Calculated properties

With DD-PBE0 on HSE06 geometries, we obtain for phosphorus substituting for nitrogen (P_N) in AlN (charge +1, spin 1/2, about C3v symmetry, nucleus: N with 4 Al at 1.85 to 1.91 Å, 3.11 Å from the atom with the most spin, mean of 3 alike) a ¹⁴N Fermi contact hyperfine constant of 6.66 MHz, a nitrogen-14 anisotropic hyperfine parameter (A∥ − a)/2 of 3.59 MHz, a ¹⁴N nuclear quadrupole coupling constant of -0.23 MHz and a net spin within the atom's Voronoi cell of 0.066 electrons.

Calculations on a boron vacancy (V_B) in zinc-blende BN (charge -1, spin 1, about Cs symmetry, nucleus: N with 4 B at 1.56 to 1.59 Å, 2.45 Å from the atom with the most spin, mean of 4 alike) with HSE06 yield a ¹⁴N Fermi contact hyperfine constant of 3.67 MHz, a nitrogen-14 anisotropic hyperfine parameter (A∥ − a)/2 of 1.24 MHz, a ¹⁴N nuclear quadrupole coupling constant of 0.13 MHz, a quadrupolar asymmetry parameter ηQ of 0.10, a net spin within the atom's Voronoi cell of 0.038 electrons and an atomic s spin population ρs (PAW sphere) of 0.003 electrons.